Calculated properties

crystal	symmetry	case	method	remark	surface energy per unit area [J m⁻²]	experiment
orthorhombic PdNiGeSi	Pmn2$_1$	(100) facet, 10.3 Å thick	PET-OMat-S (machine-learned potential)	-	1.22	-
zinc-blende InBi	-	(110) facet, 9.5 Å thick	PBE	doubtful: it includes the strain energy of another functional's geometry	0.23	-
AlSb	-	(110) facet, 6.6 Å thick	r2SCAN	-	0.69	-
monoclinic HfNb$_2$TiC$_4$	C2/m	(010) facet, 4.7 Å thick	r2SCAN	doubtful: it includes the strain energy of another functional's geometry	3.63	-
rock-salt AgCl	Fm-3m	(001) surface, 10.9 Å film	PBE	doubtful: it includes the strain energy of another functional's geometry	0.05	-
B1 AlN	-	(001) facet, 6.1 Å thick	PET-OMat-S (machine-learned potential)	-	1.29	-
trigonal KTlCl$_2$	P$\bar{3}$m1	(10$\bar{1}$0) facet, 7.5 Å thick	PBE+D4	doubtful: it includes the strain energy of another functional's geometry	0.22	-
orthorhombic LaSO	Cmce	(110) facet, 10.9 Å thick	PBEsol+D3(BJ)	doubtful: it includes the strain energy of another functional's geometry	1.43	-
theta-TaN	P-6m2	(11-20) surface, 10.2 Å film	PBEsol	-	3.46	-
tetragonal LiInO$_2$	-	(110) facet, 6.1 Å thick	rVV10	doubtful: it includes the strain energy of another functional's geometry	1.56	-
rhombohedral ordered GaAs$_{0.5}$Sb$_{0.5}$	R3m	(11$\bar{2}$0) facet, 6.3 Å thick	PET-MAD-S 1.6 (machine-learned potential)	-	0.60	-
Al	-	(111) facet, 7.0 Å thick	PBEsol	-	0.95	Al (Fm-3m): mean surface energy = 1.14 J/m² (at 23-32% of melting temperature, possibly oxidized surface, void annealing)
cubic SrHg	Pm$\bar{3}$m	(110) facet, 14.2 Å thick	PBE	-	0.49	-
monoclinic W$_2$MoSi$_6$	C2/m	(001) facet, 4.5 Å thick	PBE	-	2.37	-
CoNiB2	Pmn21	(100) surface, 7.4 Å film	r2SCAN+rVV10	doubtful: it includes the strain energy of another functional's geometry	3.31	-
alpha-AgGaO2	R-3m	(10-10) surface, 5.2 Å film	r2SCAN	doubtful: it includes the strain energy of another functional's geometry	1.38	-
GdS	Fm-3m	(110) surface, 7.8 Å film	r2SCAN	not the ground state; doubtful: it includes the strain energy of another functional's geometry	1.10	-
hexagonal ordered TiSi$_{0.5}$Ge$_{0.5}$	P$\bar{6}$m2	(010) facet, 7.0 Å thick	revPBE	doubtful: it includes the strain energy of another functional's geometry	1.51	-
NbW4	I4/mmm	(110) surface, 4.5 Å film	PBEsol	-	3.31	-
trigonal Co$_2$Ni	P$\bar{3}$m1	(0001) facet, 12.0 Å thick	vdW-DF2	doubtful: it includes the strain energy of another functional's geometry	1.91	-
α-cristobalite-like CO$_2$	P4$_1$2$_1$2	(100) facet, 6.0 Å thick	MACE-MPA-0 (machine-learned potential)	-	-0.71	-
orthorhombic Ni$_3$Sn	Pmmn	(100) facet, 10.5 Å thick	PBEsol	-	1.69	-
orthorhombic HfZrC	Pmn2$_1$	(100) facet, 6.6 Å thick	r2SCAN	doubtful: it includes the strain energy of another functional's geometry	2.61	-
trigonal CdZn$_2$O$_3$	P3m1	(11$\bar{2}$0) facet, 5.1 Å thick	MACE-MPA-0 (machine-learned potential)	-	0.76	-
tetragonal BaCoNiAs$_2$	I$\bar{4}$m2	(100) facet, 7.9 Å thick	PBEsol	-	0.82	-
rock-salt TiC	Fm$\bar{3}$m	(110) facet, 15.3 Å thick	vdW-DF	doubtful: it includes the strain energy of another functional's geometry	3.60	TiC (Fm-3m): mean surface energy = 1.19 J/m² (polycrystal)
TaPbS2	P63/mmc	(11-20) surface, 6.8 Å film	PBE	-	0.96	-
tetragonal GaAl$_2$As$_3$	I$\bar{4}$m2	(100) facet, 6.1 Å thick	revPBE	doubtful: it includes the strain energy of another functional's geometry	0.66	-
Cu	-	(111) facet, 10.3 Å thick	PBE	doubtful: it includes the strain energy of another functional's geometry	1.31	Cu (Fm-3m): mean surface energy = 1.67 J/m² (solid-vapour, used for boundary data at 1065 C)
layered LiCoO2	R-3m	(11-20) surface, 4.2 Å film	RPBE	-	1.89	-
CdO	Fm-3m	(110) surface, 10.1 Å film	SevenNet-l3i5 (machine-learned potential)	-	1.14	CdO (Fm-3m): mean surface energy = 0.5 J/m² (rough surface enthalpy from heat of dissolution of powder, heat of solution calorimetry)
monoclinic ordered Ge$_{0.5}$Sn$_{0.5}$O$_2$	P2$_1$/c	(001) facet, 7.7 Å thick	rigid-ion Morse (force field)	-	1.95	-